Relaxed structures from a DFT study of interstitial H near the interface of amorphous HfO2 on amorphous Al2O3

They can include metastable forms and reference structures, such as a clean host or a free molecule. Learned potentials proposed many of the starting structures, and made any amorphous part.

A periodic cell (Al52HHf40O158, net moment 1 μB), relaxed in r2SCAN:
251
Lattice="11 0 0 0 11 0 0 0 23.3476" pbc="T T T"
Al 3.315 7.169 0.021
O 0.762 4.523 0.15
Hf 0.055 6.562 0.248
Hf 1.201 9.512 0.34
Hf 4.703 2.301 0.441
O 2.426 0.179 0.53
O 9.677 3.085 0.51
O 3.76 5.461 0.534
O 7.126 7.269 0.618
Hf 8.178 1.847 0.806
Hf 4.523 9.998 0.974
Hf 8.075 8.951 1.091
O 1.75 7.616 1.169
O 10.058 8.236 1.154
O 4.431 7.834 1.329
O 8.603 10.989 1.472
O 7.484 4.984 1.587
O 0.997 1.948 1.677
Hf 5.364 5.825 1.848
O 6.321 9.832 1.803
O 4.412 1.154 2.009
O 5.07 3.763 1.954
O 10.194 5.649 2.016
Hf 0.078 3.778 2.151
O 0.881 9.875 2.349
O 7.065 1.771 2.614
O 3.437 9.94 2.65
Hf 2.35 0.73 2.755
O 1.649 4.418 3.046
Hf 2.901 8.001 3.068
Hf 10.668 8.345 3.147
O 8.448 9.042 3.17
Hf 8.437 5.27 3.332
O 3.912 6.284 3.323
Hf 7.386 10.901 3.371
O 9.547 3.485 3.53
O 6.6 6.469 3.488
Hf 5.289 2.636 3.661
O 1.183 7.188 3.7
O 3.479 1.834 4.135
O 9.424 6.968 4.18
O 7.087 3.973 4.337
O 1.258 0.864 4.44
O 8.966 0.564 4.485
O 4.507 4.231 4.607
Hf 2.604 5.166 4.605
Hf 7.461 7.938 4.731
O 6.352 9.754 4.721
Hf 8.389 2.515 5.048
O 3.211 8.529 4.956
O 10.773 9.163 4.978
O 6.45 1.56 5.145
Hf 10.766 0.113 5.482
O 1.9 3.521 5.567
Hf 5.714 5.557 5.631
O 7.747 6.051 5.743
O 5.756 7.587 5.862
O 1.325 6.06 6.044
Hf 4.637 9.285 6.018
O 4.172 0.265 6.074
Hf 2.626 1.636 6.098
O 10.052 5.091 6.12
Hf 10.527 7.188 6.083
O 10.284 2.091 6.178
O 8.575 8.614 6.221
O 3.811 5.866 6.463
O 1.414 0.027 6.828
O 8.097 3.181 6.904
O 4.335 2.818 6.987
Hf 0.632 4.138 7.011
Hf 5.648 1.243 7.176
O 0.915 8.214 7.314
O 9.9 10.628 7.408
O 7.727 0.827 7.492
O 6.273 5.015 7.511
Hf 8.419 5.117 7.479
Hf 7.919 9.839 7.582
Hf 2.554 6.959 7.653
O 5.877 10.123 7.681
O 1.594 2.437 7.831
O 3.696 8.702 7.837
O 9.59 6.933 7.854
Hf 9.421 1.803 8.077
O 10.063 3.814 8.414
O 1.491 5.346 8.401
Hf 0.643 9.943 8.358
Hf 4.872 4.04 8.606
O 3.857 0.797 8.657
O 5.995 2.365 8.91
O 4.112 5.911 9.283
O 10.989 0.828 9.366
O 8.39 9.25 9.373
Hf 4.278 9.939 9.413
O 8.366 5.491 9.531
Hf 2.203 1.668 9.609
O 3.181 3.521 9.677
O 2.117 10.348 9.745
O 2.229 7.32 9.934
Hf 9.424 7.337 9.862
O 10.989 8.686 9.913
O 8.844 2.186 9.983
O 5.791 8.46 10.005
Hf 2.18 5.238 10.288
O 5.852 10.954 10.411
O 0.784 3.791 10.548
Hf 9.572 4.058 10.509
O 5.612 3.998 10.771
Hf 5.594 1.905 10.862
Hf 4.532 7.145 10.854
O 10.526 6.047 10.997
Hf 7.24 9.609 11.066
O 3.713 1.502 11.241
O 3.64 8.969 11.229
Hf 10.176 0.853 11.285
Hf 1.522 8.905 11.339
O 8.371 7.871 11.494
O 1.275 1.45 11.587
O 8.232 0.281 11.761
O 8.239 4.439 12.033
Al 6.506 4.759 12.043
O 3.217 5.94 12.001
O 6.132 6.503 12.018
O 10.155 2.712 12.096
O 10.968 10.119 12.094
Al 0.865 3.179 12.219
Al 2.737 1.214 12.723
O 6.455 2.085 12.688
Al 10.735 6.26 12.758
O 1.115 7.437 12.809
Al 7.478 7.329 12.974
O 6.83 9.096 13.001
O 0.632 4.769 13.101
O 2.115 10.454 13.206
Al 8.108 1.341 13.317
O 2.241 2.914 13.351
O 9.067 6.329 13.553
Al 2.782 6.579 13.63
O 4.235 0.645 13.653
O 9.817 0.756 13.657
O 6.573 4.595 13.838
Al 0.321 10.694 13.853
Al 8.361 4.546 13.964
O 3.542 8.191 13.983
Al 5.614 1.553 14.189
O 8.619 2.814 14.288
Al 3.563 10.014 14.256
O 7.013 0.484 14.52
O 4.383 5.875 14.473
Al 1.517 4.072 14.676
O 6.749 7.294 14.738
H 0.883 7.905 14.687
Al 6.823 9.723 14.666
O 0.859 1.21 14.874
Al 10.207 2.121 14.909
Al 4.898 7.543 15.018
Al 5.389 4.617 15.123
O 1.976 5.806 15.07
O 10.759 9.699 15.208
O 10.825 3.807 15.343
O 5.167 9.501 15.292
O 5.219 2.813 15.382
O 8.199 9.18 15.632
O 8.409 5.192 15.79
O 3.041 10.788 15.777
Al 8.189 7.309 15.899
Al 2.179 1.333 16.04
O 2.399 3.183 15.986
O 9.954 7.078 16.223
O 9.635 1.213 16.317
Al 10.231 5.183 16.429
Al 0.078 8.444 16.445
Al 9.318 10.408 16.358
O 4.306 7.35 16.68
Al 2.269 6.255 16.811
O 5.844 4.89 16.877
Al 4.332 10.302 16.997
Al 5.501 2.403 17.151
O 1.624 7.912 17.174
O 5.286 0.731 17.296
Al 7.629 4.658 17.328
O 0.717 5.5 17.342
O 7.242 2.847 17.364
O 7.346 7.172 17.491
Al 8.511 1.655 17.566
O 10.363 9.681 17.621
O 8.018 10.976 17.62
O 2.479 1.545 17.748
Al 2.533 3.385 17.777
Al 5.604 7.63 17.819
O 9.579 4.379 17.933
O 3.189 5.174 17.896
O 5.523 9.348 18.033
O 2.958 10.071 18.209
O 4.406 3.165 18.413
Al 4.9 4.983 18.452
Al 2.11 8.66 18.695
Al 6.876 10.251 18.705
O 1.163 3.545 18.946
Al 0.155 5.053 19.024
O 9.137 2.058 19.135
O 7.612 5.13 19.069
O 5.311 6.587 19.179
Al 10.692 10.372 19.225
Al 2.684 0.51 19.254
Al 8.01 6.975 19.27
O 9.73 6.873 19.51
O 7.657 8.864 19.513
O 0.853 0.634 19.554
Al 8.819 3.846 19.586
O 0.679 8.994 19.69
O 1.123 6.259 19.959
O 3.063 7.929 19.951
O 6.707 0.44 20.09
Al 0.995 2.309 20.197
O 2.75 1.999 20.288
O 5.358 4.442 20.271
Al 3.979 3.217 20.388
O 9.451 10.784 20.387
Al 8.271 1.286 20.531
O 10.268 4.236 20.544
Al 0.005 7.558 20.46
O 3.787 10.656 20.542
Al 2.694 6.319 20.779
O 7.84 3.051 20.863
Al 5.725 6.099 20.985
O 7.27 6.984 21.004
O 2.989 4.542 21.122
Al 3.987 8.901 21.144
Al 7.256 8.723 21.222
Al 5.29 0.323 21.258
O 5.073 2.252 21.42
O 5.672 9.386 21.545
Al 6.388 3.502 21.645
O 4.331 6.979 21.723
O 0.486 2.426 21.911
Al 9.551 10.636 22.134
O 0.069 8.094 22.171
O 8.485 1.021 22.308
Al 10.382 3.883 22.351
O 6.392 5.109 22.418
O 1.946 6.362 22.427
O 8.398 9.318 22.441
O 9.448 5.551 22.723
O 3.125 8.98 22.782
Al 2.514 4.578 22.9
O 0.085 10.965 22.887
O 5.183 0.407 23.038
O 2.836 2.815 23.233
Al 1.358 1.568 23.283
O 6.631 2.737 23.3
Al 7.781 5.741 23.329

A periodic cell (Al52HHf40O158, charge -1), relaxed in r2SCAN:
251
Lattice="11 0 0 0 11 0 0 0 23.3476" pbc="T T T"
Al 7.776 5.741 0.017
Al 3.301 7.152 0.031
O 0.752 4.508 0.172
Hf 0.036 6.541 0.296
Hf 1.192 9.487 0.317
Hf 4.682 2.267 0.448
O 2.415 0.155 0.516
O 9.658 3.068 0.52
O 3.739 5.436 0.535
O 7.099 7.261 0.637
Hf 8.149 1.834 0.834
Hf 4.472 9.98 1.001
Hf 8.032 8.948 1.098
O 1.745 7.61 1.153
O 9.981 8.169 1.179
O 4.402 7.792 1.361
O 8.567 10.972 1.477
O 7.443 4.963 1.602
O 0.966 1.926 1.657
O 6.268 9.813 1.828
Hf 5.321 5.777 1.861
O 4.36 1.099 2.011
O 5.015 3.717 1.959
O 10.142 5.573 2.016
Hf 0.031 3.732 2.174
O 0.789 9.909 2.295
O 6.979 1.734 2.589
Hf 2.258 0.674 2.744
O 3.353 9.878 2.665
O 1.597 4.388 3.073
Hf 2.856 7.924 3.098
Hf 10.59 8.425 3.168
O 8.375 9.043 3.187
Hf 8.412 5.245 3.348
O 3.865 6.204 3.366
Hf 7.28 10.881 3.408
O 6.549 6.428 3.491
O 9.495 3.446 3.555
O 1.071 7.232 3.615
Hf 5.201 2.549 3.652
O 3.372 1.772 4.107
O 9.381 6.953 4.15
O 7.01 3.934 4.314
O 1.125 0.84 4.402
O 8.876 0.572 4.467
O 4.459 4.145 4.603
Hf 2.555 5.034 4.663
Hf 7.415 7.911 4.725
O 6.318 9.709 4.782
O 3.131 8.389 5
O 10.667 9.168 5.005
O 6.371 1.485 5.101
Hf 8.294 2.496 5.065
Hf 10.632 0.115 5.494
Hf 5.721 5.505 5.516
O 1.759 3.41 5.586
O 7.75 5.964 5.676
O 5.679 7.498 5.82
O 4.05 0.141 6.019
O 1.327 6.104 5.967
Hf 2.499 1.503 6.06
Hf 10.458 7.109 6.089
Hf 4.533 9.178 6.099
O 10.046 5.019 6.191
O 10.164 2.062 6.29
O 8.495 8.497 6.25
O 3.787 5.571 6.585
O 4.124 2.679 6.794
O 1.264 10.946 6.782
O 7.983 3.167 6.892
Hf 0.524 3.899 7.09
Hf 5.477 1.158 7.196
O 0.77 8.183 7.325
O 9.699 10.61 7.325
O 6.232 5.027 7.441
Hf 8.349 5.079 7.51
O 7.51 0.796 7.565
Hf 2.405 6.926 7.65
Hf 7.799 9.783 7.552
O 5.775 10.011 7.669
O 1.577 2.241 7.941
O 9.524 6.855 7.865
O 3.614 8.588 7.867
Hf 9.142 1.785 8.203
Hf 4.538 4.18 8.168
O 1.526 5.135 8.288
Hf 0.439 9.932 8.332
O 9.962 3.715 8.497
O 3.9 0.652 8.594
O 5.712 2.569 8.704
O 4.004 5.987 9.228
O 8.23 9.168 9.326
O 10.508 0.688 9.409
O 3.18 3.579 9.576
O 8.261 5.484 9.555
Hf 4.266 9.859 9.574
O 1.934 10.165 9.624
Hf 2.557 1.635 9.69
O 1.751 7.138 9.729
O 8.202 2.479 9.911
Hf 9.294 7.303 9.88
O 10.762 8.749 9.931
O 5.788 8.461 10.155
Hf 2.128 5.209 10.26
O 5.915 0.068 10.388
O 0.701 3.876 10.622
Hf 9.473 4.033 10.555
Hf 5.947 2.191 10.686
O 5.708 4.225 10.867
Hf 4.747 6.891 10.869
H 3.489 10.981 10.932
O 10.382 6.068 11.053
O 3.505 8.531 11.065
Hf 1.449 8.649 11.148
Hf 7.233 9.688 11.094
O 4.026 2.029 11.311
Hf 10.403 0.527 11.386
O 1.423 1.431 11.467
O 8.383 7.956 11.547
O 8.421 0.232 11.756
O 10.094 2.491 11.905
O 3.225 5.932 11.943
Al 0.798 3.098 12.207
O 8.351 4.496 12.185
Al 6.613 4.761 12.213
O 6.262 6.504 12.176
O 0.204 9.943 12.275
Al 2.991 1.248 12.601
O 6.729 2.188 12.633
Al 10.722 6.229 12.791
O 1.158 7.323 12.789
Al 7.558 7.414 13.047
O 6.85 9.157 13.043
Al 8.361 1.437 13.239
O 0.464 4.655 13.171
O 2.17 2.857 13.363
O 2.271 10.695 13.383
O 4.503 0.638 13.529
Al 2.793 6.65 13.585
O 10.046 0.751 13.69
O 9.101 6.423 13.667
O 6.668 4.552 13.987
O 3.613 8.253 13.987
Al 0.543 10.69 14.013
Al 5.827 1.62 14.076
Al 8.465 4.572 14.071
O 8.844 2.848 14.303
Al 3.731 10.119 14.264
O 4.43 5.871 14.444
O 7.211 0.558 14.485
Al 1.548 4.08 14.674
Al 6.919 9.817 14.68
O 6.804 7.303 14.782
Al 10.346 2.11 15.033
O 2.001 5.846 15.037
Al 4.962 7.551 14.993
O 0.921 1.192 15.121
Al 5.391 4.594 15.166
O 5.28 9.534 15.333
O 10.916 9.629 15.28
O 5.304 2.745 15.403
O 10.948 3.783 15.509
O 8.292 9.194 15.619
O 3.304 10.964 15.788
O 8.515 5.186 15.855
Al 8.27 7.315 15.893
O 2.55 3.262 15.982
Al 2.344 1.421 16.062
O 10.031 7.077 16.275
O 9.663 1.196 16.366
Al 9.381 10.405 16.396
Al 10.33 5.194 16.499
Al 0.11 8.442 16.556
O 4.33 7.319 16.651
Al 2.38 6.284 16.789
O 5.884 4.901 16.894
Al 4.424 10.33 17.038
Al 5.573 2.364 17.187
O 1.691 7.933 17.171
Al 7.662 4.686 17.349
O 7.304 2.867 17.378
O 0.83 5.529 17.377
O 5.453 0.687 17.537
O 7.397 7.168 17.484
Al 8.542 1.645 17.601
O 8.058 10.965 17.645
O 10.38 9.671 17.686
O 2.595 1.605 17.775
Al 2.604 3.441 17.785
Al 5.641 7.599 17.792
O 3.263 5.199 17.928
O 9.686 4.433 18.02
O 5.521 9.3 18.047
O 2.98 10.103 18.183
O 4.483 3.171 18.431
Al 4.967 4.976 18.486
Al 2.16 8.682 18.702
Al 6.816 10.325 18.681
O 1.239 3.553 18.968
Al 0.232 5.041 19.041
O 7.651 5.143 19.084
O 9.158 2.081 19.165
O 5.368 6.589 19.181
Al 2.723 0.53 19.253
Al 8.017 7.028 19.279
Al 10.726 10.384 19.27
O 0.885 0.66 19.528
O 7.621 8.911 19.501
Al 8.865 3.877 19.619
O 9.723 6.986 19.563
O 0.744 9.02 19.729
O 3.106 7.92 19.942
O 1.133 6.284 19.977
O 6.728 0.455 20.134
Al 1.031 2.316 20.211
O 2.779 1.99 20.328
O 5.381 4.45 20.299
Al 4.004 3.215 20.405
O 9.482 10.805 20.421
Al 0.032 7.588 20.495
O 3.808 10.647 20.536
Al 8.289 1.304 20.558
O 10.319 4.257 20.575
Al 2.711 6.315 20.788
O 7.88 3.08 20.903
Al 5.75 6.111 21.003
O 7.279 7.011 21.013
O 2.998 4.535 21.126
Al 7.262 8.752 21.207
Al 4.007 8.893 21.152
Al 5.303 0.316 21.279
O 5.093 2.25 21.438
O 5.677 9.387 21.565
Al 6.406 3.504 21.673
O 4.336 6.966 21.733
O 0.482 2.417 21.912
O 0.09 8.112 22.215
Al 9.537 10.644 22.167
O 8.469 1.023 22.333
Al 10.378 3.877 22.373
O 6.404 5.117 22.431
O 1.938 6.343 22.428
O 8.392 9.32 22.452
O 9.438 5.548 22.741
O 3.135 8.964 22.783
Al 2.496 4.559 22.899
O 0.084 10.969 22.889
O 5.165 0.382 23.056
O 2.823 2.795 23.229
Al 1.342 1.543 23.274
O 6.611 2.733 23.32

A periodic cell (Al52HHf40O158, charge -1), relaxed in r2SCAN:
251
Lattice="11 0 0 0 11 0 0 0 23.3476" pbc="T T T"
O 0.762 4.531 0.144
Hf 0.054 6.566 0.232
Hf 1.187 9.51 0.341
Hf 4.702 2.324 0.439
O 2.415 0.18 0.529
O 9.679 3.091 0.506
O 3.757 5.463 0.511
O 7.135 7.263 0.635
Hf 8.173 1.859 0.808
Hf 4.522 10.002 0.954
O 1.75 7.603 1.149
O 10.069 8.248 1.148
Hf 8.076 8.954 1.086
O 4.427 7.836 1.307
O 8.604 10.995 1.47
O 7.49 4.971 1.588
O 0.998 1.953 1.68
Hf 5.357 5.835 1.847
O 6.32 9.838 1.787
O 4.399 1.177 2.005
O 5.068 3.777 1.959
O 10.197 5.664 2.013
Hf 0.079 3.787 2.148
O 0.899 9.842 2.359
O 7.053 1.766 2.608
O 3.45 9.947 2.635
Hf 2.355 0.733 2.757
Hf 2.898 8.007 3.05
O 1.645 4.412 3.057
Hf 10.669 8.306 3.156
O 8.444 9.03 3.166
Hf 8.43 5.262 3.336
O 3.904 6.287 3.306
Hf 7.387 10.898 3.373
O 9.55 3.484 3.53
O 6.603 6.463 3.487
Hf 5.287 2.641 3.664
O 1.198 7.162 3.694
O 3.477 1.841 4.137
O 9.419 6.952 4.193
O 7.092 3.966 4.344
O 1.261 0.853 4.444
O 8.966 0.555 4.485
O 4.508 4.242 4.607
Hf 2.596 5.178 4.616
Hf 7.459 7.929 4.737
O 6.352 9.742 4.712
O 3.212 8.54 4.93
O 10.775 9.144 4.975
O 6.454 1.553 5.141
Hf 8.394 2.507 5.062
Hf 10.771 0.097 5.492
O 1.903 3.525 5.577
Hf 5.714 5.547 5.66
O 7.741 6.046 5.768
O 5.748 7.578 5.856
Hf 4.629 9.277 6.018
O 4.172 0.257 6.056
Hf 2.625 1.628 6.106
O 10.046 5.092 6.148
O 1.318 6.056 6.067
Hf 10.506 7.186 6.127
O 10.278 2.077 6.183
O 8.578 8.598 6.228
O 3.805 5.864 6.469
O 1.41 0.012 6.833
O 8.091 3.176 6.912
O 4.335 2.813 6.982
Hf 0.632 4.133 7.031
Hf 5.647 1.23 7.18
O 0.911 8.2 7.336
O 9.901 10.616 7.405
O 7.728 0.817 7.505
O 6.269 5.011 7.542
Hf 8.42 5.108 7.514
Hf 7.926 9.826 7.598
Hf 2.549 6.934 7.692
O 5.88 10.111 7.66
O 1.59 2.425 7.828
O 3.693 8.688 7.835
O 9.584 6.927 7.897
Hf 9.424 1.79 8.097
O 10.055 3.799 8.424
O 1.481 5.324 8.435
Hf 0.64 9.929 8.386
O 3.851 0.787 8.618
Hf 4.851 4.024 8.619
O 5.994 2.356 8.904
O 4.09 5.902 9.262
O 10.987 0.804 9.372
O 8.416 9.262 9.381
Hf 4.274 9.935 9.408
Hf 2.2 1.653 9.607
O 8.391 5.469 9.565
O 3.169 3.514 9.701
O 2.129 10.341 9.733
O 2.215 7.293 9.946
Hf 9.461 7.296 9.941
O 0.001 8.668 9.938
O 8.87 2.162 10.008
O 5.795 8.459 9.981
Hf 2.143 5.221 10.352
O 5.867 10.954 10.361
O 0.785 3.713 10.521
Hf 9.595 4.043 10.555
O 5.596 3.979 10.759
Hf 4.538 7.129 10.826
Hf 5.611 1.889 10.861
O 10.515 6.016 11.129
Hf 7.239 9.609 11.053
O 3.732 1.448 11.211
O 3.644 8.951 11.213
Hf 10.186 0.827 11.31
Hf 1.527 8.859 11.382
O 8.343 7.89 11.479
O 1.301 1.392 11.569
O 8.233 0.271 11.772
O 8.207 4.328 12.016
Al 6.495 4.734 12.033
O 3.28 5.925 11.987
O 6.133 6.478 11.988
O 10.205 2.679 12.142
O 10.973 10.092 12.114
Al 0.929 3.113 12.21
Al 2.767 1.14 12.703
O 6.454 2.057 12.687
O 1.189 7.418 12.812
O 0.838 4.725 13.008
Al 10.781 6.214 13.012
Al 7.445 7.318 12.959
O 6.787 9.093 12.98
O 2.13 10.412 13.216
Al 8.111 1.32 13.336
O 2.299 2.803 13.355
O 8.894 6.297 13.463
O 4.277 0.576 13.611
Al 2.793 6.573 13.604
O 9.811 0.705 13.679
O 6.544 4.535 13.822
Al 8.324 4.533 13.949
Al 0.327 10.633 13.883
O 3.562 8.181 13.989
Al 5.614 1.525 14.177
O 8.623 2.798 14.29
Al 3.584 9.99 14.267
O 4.448 5.871 14.448
O 7.005 0.461 14.527
Al 1.579 4.054 14.645
H 10.824 6.12 14.698
Al 6.803 9.694 14.656
O 6.726 7.342 14.75
O 0.861 1.14 14.889
Al 10.232 2.1 14.889
Al 4.894 7.521 15.025
Al 5.39 4.582 15.127
O 2.111 5.76 15.062
O 10.796 9.587 15.206
O 10.896 3.729 15.297
O 5.163 9.49 15.334
O 5.229 2.758 15.404
O 8.191 9.206 15.624
O 8.428 5.213 15.747
O 3.092 10.826 15.772
Al 8.146 7.35 15.931
Al 2.184 1.337 16.03
O 2.45 3.162 15.964
Al 10.309 5.297 16.223
O 9.651 1.206 16.305
Al 9.309 10.419 16.35
O 9.831 7.175 16.465
Al 0.021 8.454 16.545
O 4.237 7.314 16.679
Al 2.351 6.274 16.776
O 5.876 4.875 16.863
Al 4.323 10.317 17.017
O 1.615 7.929 17.141
Al 5.543 2.373 17.171
Al 7.701 4.66 17.299
O 0.762 5.521 17.253
O 5.354 0.691 17.419
O 7.276 2.85 17.353
O 7.262 7.202 17.491
Al 8.546 1.665 17.557
O 10.369 9.761 17.635
O 8.014 10.997 17.613
O 2.504 1.549 17.741
Al 2.559 3.387 17.749
Al 5.535 7.622 17.827
O 9.616 4.424 17.885
O 3.216 5.153 17.893
O 5.453 9.328 18.059
O 2.925 10.092 18.203
O 4.443 3.148 18.415
Al 4.937 4.96 18.438
Al 2.091 8.67 18.675
Al 6.794 10.322 18.654
O 1.178 3.553 18.898
Al 0.17 5.051 18.905
O 7.627 5.151 19.038
O 9.153 2.077 19.131
O 5.27 6.57 19.179
Al 7.979 7.025 19.239
Al 10.69 10.409 19.244
Al 2.671 0.531 19.255
O 9.68 6.95 19.542
O 7.603 8.929 19.48
O 0.848 0.67 19.562
Al 8.845 3.878 19.562
O 0.671 9.013 19.684
O 1.104 6.273 19.896
O 3.051 7.944 19.933
O 6.695 0.473 20.095
Al 0.986 2.355 20.186
O 2.744 2.024 20.284
O 5.378 4.441 20.272
Al 3.988 3.225 20.375
Al 10.995 7.569 20.447
O 9.447 10.809 20.401
Al 8.27 1.309 20.524
O 10.306 4.231 20.521
O 3.779 10.675 20.537
Al 2.675 6.323 20.736
O 7.861 3.082 20.856
Al 5.714 6.112 20.976
O 7.233 7.027 20.971
O 2.989 4.553 21.098
Al 3.974 8.915 21.133
Al 7.238 8.766 21.187
Al 5.283 0.343 21.259
O 5.072 2.27 21.426
Al 6.399 3.518 21.635
O 5.652 9.411 21.562
O 4.319 6.993 21.708
O 0.487 2.432 21.912
Al 9.532 10.653 22.144
O 0.072 8.101 22.164
O 8.467 1.039 22.31
Al 10.38 3.887 22.336
O 6.399 5.13 22.41
O 1.935 6.362 22.392
O 8.38 9.328 22.433
O 9.445 5.55 22.712
O 3.108 8.987 22.77
Al 2.51 4.584 22.876
O 0.069 10.969 22.9
O 5.175 0.431 23.04
O 2.832 2.824 23.224
Al 1.355 1.573 23.282
O 6.633 2.759 23.297
Al 7.784 5.738 23.338
Al 3.308 7.17 23.343
